Simulation summary

At the rMS-RPBEl level, tetragonal Y4Pt3Pd (No. 123) shows a DOS near EF (about ±0.2 eV) of 0.544 states/eV per atom. According to PBEsol, monoclinic YLu3O8 (No. 8) has a G_VRH of 71.91 GPa, a VRH-averaged elastic modulus E of 188.7 GPa, a maximum zone-centre phonon frequency ω_max of the modelled cell of 897.9 cm⁻¹, a mixing energy relative to YO2 and LuO2 in the C2/m structure of 2.212 meV per atom, a Hill-averaged Poisson ratio of 0.312 and a polycrystalline P-wave velocity of 5.577 km/s. According to HSE06, cubic Hf8CN (No. 225) has a bulk modulus of 141 GPa. At the PBEsol+D3(BJ) level, hexagonal Ba2AgAuAs2 (No. 187) shows a DOS near EF (about ±0.2 eV) of 0.049 states/eV per atom.